| compound | system | functional | remark | E_rel (reference stacking: AbbA BaB) [meV per unit cell] | van der Waals gap (distance between facing atomic planes) [angstrom] | electrostatic potential step Δφ across the slab (vacuum above minus below) [mV] |
|---|---|---|---|---|---|---|
| antiparallel bilayer of H-WTe2 on GaS with its upper layer shifted 5/12 of the cell's long diagonal from AbbA AcA stacking | letters from the bottom, anions uppercase, strained to a common lattice, AbbA BaB reached at 1/3 | r²SCAN+rVV10 | not checked against measurements | 9.68 | 3.470 | -11.6 |